Ba₄Pd₂TeS (Imma) by HSE06 hybrid DFT → alloy formation enthalpy from the Imma parent compounds Ba₂PdS and Ba₂PdTe 33.72 meV per atom